Computed values

dissociation HfF* → Hf* + F* on Hf/N-terminated HfN(100)
functional: rev-vdW-DF2
Hf-F distance in the transition state (breaking bond): 3.51 Å
magnitude of the transition state's imaginary frequency (rigid slab): 92 cm-1
net Bader charge on the adsorbate in the transition state: -0.53 e
zero-point correction to the forward barrier: -0.01 eV